Q: What does rev-vdW-DF2//r²SCAN+rVV10 give for the reaction H(surface) + HF(g) → F(surface) + H2(g) on Si(110), H-capped at every top Si atom, with F in place of 9.6 H per nm² (1.25 nm² surface cell) (remark: r2SCAN+rVV10 missed its lab check on metals)?
A: The mean energy of reaction for building up this coverage from zero is -0.91 eV and the avg. reaction energy, initial coverage 7.2 nm⁻², final coverage as stated is -0.83 eV.